Calculated properties

crystal	case	theory	remark	segregation energy from a substitutional site in bulk CuAl2 (negative if bound) (most stable site) [eV]
Ag substitution for Cu at the (112)[1-10] symmetric tilt GB in CuAl2 (θ phase)	1 solute atom per 0.83 nm²	DFT-r2SCAN	not checked against measurements	-0.44